Simulation summary

Task: estimate the HSEsol result for LiCoOSe (space group No. 160).
Answer: calculated band gap E_g 2.53 eV

Task: estimate the PBE+D3 result for B2NP (space group Cm) (remark: without LO-TO splitting).
Answer: ω_max(Γ) 1071 cm⁻¹

Task: estimate the DFT (r2SCAN) result for Ga₃P₂Sb (space group No. 119).
Answer: Debye temperature from elastic constants 364.9 K

Q: What does DFT (PBEsol) give for Lu3InN4 (space group C2/m) (C2/m order with 46% unlike pairs)?
A: The configurational energy relative to the ordered C2/m structure containing 42% unlike pairs is 3.836 meV atom⁻¹.